{"compound": "rhombohedral Al3O3N", "space_group": "R-3m", "method": "HSE06", "computed band gap Eg [eV]": 5.89}
{"compound": "Ca5Ga6O14", "space_group": "Cmc21", "method": "HSE06", "computed Eg^dir [eV]": 4.90, "crystallographic density Dx [g/cc]": 4.10, "signed distance to the hull of all other phases (positive above) [meV/atom]": -2}